Simulation summary

Task: estimate the r2SCAN+U result for IrGa2CoO8 [Cmmm, orthorhombic].
Answer: net moment 0.00 μB/atom

Task: estimate the r2SCAN+U result for FeBa2TeO6 [I4/mmm, tetragonal].
Answer: net moment 0.00 μB/atom

Task: estimate the r2SCAN+rVV10 result for Fr2LiAmBr6 [Fm-3m].
Answer: net moment 0.60 μB/atom

Task: estimate the r2SCAN result for Ga2Pt2MnTi [P-3m1, trigonal].
Answer: net moment 0.45 μB/atom